compound	space group	theory	average interband ε₂ between 800 and 2500 nm
orthorhombic AlFeMnSi	Pmmm, no. 47	r2SCAN meta-GGA	31
rhombohedral Ir2La6PdRu	R3, no. 146	r2SCAN meta-GGA	30
hexagonal AsCTiV	P6_3mc, no. 186	r2SCAN meta-GGA	44
hexagonal Au5Sc	P-62m, no. 189	r2SCAN meta-GGA	26